Calculations on the (0001) face of hexagonal PuCl₃ (#176) (film thickness 8.3 Å) with PBEsol+U+SOC yield a magnetic moment of 1.2 μB per atom. Calculations on TaZn2Al5 (C2/m) with DFT (r2SCAN) yield a formation energy of -0.1 eV per atom. Calculations on orthorhombic Al₄Np (#74) with PBEsol+D3(BJ) (remark: not the ground state) yield a density of states within about 0.2 eV of the Fermi level of 1.711 states/eV per atom, a spin polarisation near the Fermi level of 76.95 % and a largest spin moment on one atom of 3.438 μB. Calculations on monoclinic Nb₄Se₃S₃ (#6) with DFT (r2SCAN) yield a bulk modulus of 77 GPa. Calculations on a Ti atom occupying a Ta lattice site in tetragonal TaAs (#109) (1/18 substitution) with DFT (r2SCAN) yield a lattice constant a of 3.439 Å, a lattice constant c of 11.72 Å, a mean distance from the doped site to its 6 nearest neighbours of 2.595 Å and a change in volume per atom of -0.171 %. With DFT (r2SCAN), we obtain for the (10-10) surface of Sn2GeSi (P-3m1) (3.7 Å film, hydrogen-capped) an electron affinity of 3.9 eV. With OFR2, we obtain for a Hg atom occupying a B lattice site in tetragonal Mg₃BN₃ (#123) (1/8 substitution) a calculated gap between filled and empty levels of 0.000 eV. Calculations on the (100) face of melilite-type CuBa₂Ge₂O₇ (film thickness 4.2 Å) with PBEsol+U yield an electron affinity of 3.2 eV.